DFT results

formula  symmetry  system  method  result
HfZr3Si8  Cm  -  WC  density of states within about 0.4 eV of the Fermi level 0.294 states/eV per atom
hexagonal Hf3Zr3GeSi2  P-62m, #189  -  optB88-vdW  density of states within about 0.4 eV of the Fermi level 0.694 states/eV per atom
rhombohedral Ti2Ru4PtAl3  R3m, #160  -  HSE12  calculated band gap 0.00 eV
GeSc2Te4  I-4  -  HSE  volume 37.8 Å³ per atom
tetragonal FePtNi2  I-4m2, #119  -  mTASK  calculated band gap 0.00 eV
Hf2VTe6  C2/m  sheet, 2 layers  r²SCAN  net moment 0.20 μB per atom
Cs2PtF6  P-3m1  (11-20) surface, 6.2 Å film  HSE  calculated band gap 4.90 eV
trigonal Y2Pt4InAl  P-3m1, #164  -  GGA-PBEsol  energy of formation -1.04 eV per atom